Computed values

compound & space group & system & theory & remark & result \\
\hline
MnCrV$_2$ & Fm$\bar{3}$m, no. 225 & (110) slab, 6.1 Å film & PET-OMat-S (machine-learned potential) & - & surface energy 2.97 J/m² \\
Zn$_5$Cu$_4$Rh & P4/mmm, no. 123 & (101) slab, 11.6 Å film & HSE06 & doubtful: it includes the strain energy of another functional's geometry & surface energy 1.56 J/m² \\
ordered ZnSe$_{0.125}$Te$_{0.875}$ & Cm, no. 8 & - & DD-RSH-CAM & - & calculated widest gap near the Fermi level 2.210 eV; calculated gap between filled and empty levels 2.210 eV \\
Sn$_3$K$_2$Te$_5$ & C2/m, no. 12 & (100) slab, 13.6 Å film & r2SCAN & - & electron affinity 3.49 eV \\
Ga$_3$InBP$_5$ & R3m, no. 160 & (11$\bar{2}$0) slab, 5.7 Å film & rev-vdW-DF2 & doubtful: the cells may differ in a second way, such as a distortion that only some of them made, so their differences needn't come from the stated change & ionization energy 5.13 eV \\
MoCs$_2$OBr$_5$ & I4mm, no. 107 & (100) slab, 3.7 Å film & r2SCAN+D3(BJ) & doubtful: it includes the strain energy of another functional's geometry & surface energy 0.17 J/m² \\
BiTi$_3$ & Pm$\bar{3}$n, no. 223 & $\mathrm{Si_{Bi}}$, 1 in 8 & PET-MAD-S 1.6 (machine-learned potential) & - & substitution energy -1.06 eV \\
SnPtSe & - & (100) thin film, about 9 Å thick, with Pb for the outermost Sn & LDA & - & work function 4.82 eV \\